First-principles data

The band of the umbrella of CH3 bonded to C (one mode per cell) at the reacting site after the step O-H* + ZnEt2 → O-ZnEt* + C2H6 on amorphous InGaZnO4 slab bearing 6.9 OH per square nanometer of surface (1.2 nm² supercell) was studied in DFT (PBEsol) (remark: not checked against measurements; one small patch, and a learned potential made the glass; the product may have lower forms), where its infrared intensity (per cell, field normal to the surface) equals 2.0 km/mol.

The band of the antisymmetric deformation of CH3 bonded to two Rh (the higher in wavenumber of 2 such; one mode per cell) at the reacting site after the step OMe* → O* + CH3* (earlier: OMe is adsorbed alone) on adsorbate-free Rh(111) (1.0 nm² supercell) was studied in rev-vdW-DF2 (remark: such values missed their lab check in r2SCAN+rVV10; the product may have lower forms), where its harmonic wavenumber equals 1383 cm-1.

Within PBEsol on r2SCAN+rVV10 geometries, a shorted capacitor of wurtzite Al0.67Sc0.33N (0001) between Pt(111) electrodes (8 cation planes thick, ordered alloy with zigzag chains of the rarer cation, fcc Pt strained to fit the film, abrupt single-domain model, with W in place of the metal of the electrode's first plane at its top interface, polarized toward the top interface) (remark: the same calculation in HSE06 missed its lab check; an electrode reconstructed) is found to have an electron barrier (interface that the polarization points away from) of 1.50 eV, an electron barrier (interface that the polarization points toward) of 1.25 eV, a hole barrier (interface that the polarization points away from) of 1.26 eV and a hole barrier (interface that the polarization points toward) of 1.51 eV.

the CH3CH2C* → CH3CHC* + H* step on the (001) face of Al/Cu-terminated η2-CuAl, indexed with b < c < a was studied in rev-vdW-DF2 (remark: this method missed its lab check), where its activation barrier from the adsorbed reactant equals 1.11 eV.